DFT results

Crystal	Case	Theory	Remark	Energy of the molecule beside the bond before it reacts (relative to the free gas and the empty glass) [eV]
amorphous Hf2Si2O5N2	reaction Si-O + H2 → Si-H + H-O of one molecule with one Si-O bond, at one 1.64 Å bond picked for a low transition state, with the attacked Si bonded to 3 O and 1 N, and the leaving O to 1 Si and 2 Hf at angles of 90° and 138° to the bond	rev-vdW-DF2 on r2SCAN+rVV10 geometries	not checked against measurements; a learned potential made the glass; the search is unsure in glasses with a metal	0.05
amorphous HfSiO4	reaction Hf-O + CH3OH → Hf-OCH3 + H-O of one molecule with one Hf-O bond, at one 2 Å bond picked for a low transition state, with the attacked Hf bonded to 6 O, and the leaving O to 1 Si and 1 Hf at an angle of 164° to the bond	PBE0-D3(BJ) on r2SCAN+rVV10 geometries	not checked against measurements; a learned potential made the glass; other bonds change too; the search is unsure in glasses with a metal	-0.97
a-SiC:H with 42 at.% H (modeled as Si$_{40}$C$_{44}$H$_{60}$)	reaction Si-CH3 + HBr → Si-Br + CH4 of one molecule with one Si-CH3 bond, at one 1.88 Å bond picked for a low transition state, with the attacked Si bonded to 4 C, and the leaving C to 3 H and 1 Si at angles of 106°, 108° and 120° to the bond	PBE0-D3(BJ) on r2SCAN+rVV10 geometries	not checked against measurements; the glass is a bond-switching model	0.39
carbon-doped oxide (SiCOH) with one CH3 per Si (amorphous Si$_{22}$C$_{22}$O$_{33}$H$_{66}$ model)	reaction Si-CH3 + H2S → Si-SH + CH4 of one molecule with one Si-CH3 bond, at one 1.84 Å bond picked for a low transition state, with the attacked Si bonded to 3 O and 1 C, and the leaving C to 3 H and 1 Si at angles of 111°, 111° and 112° to the bond	rev-vdW-DF2 on r2SCAN+rVV10 geometries	not checked against measurements; the glass is a bond-switching model	-0.45